Calculated properties

According to DFT-r2SCAN, PtTiO4 (I4_1md, no. 109) has a single-axis rms displacement u_rms (Pt, 298 K) of 0.047 Å, a single-axis rms displacement u_rms (Ti, 298 K) of 0.070 Å and a single-axis rms displacement u_rms (O, 298 K) of 0.072 Å.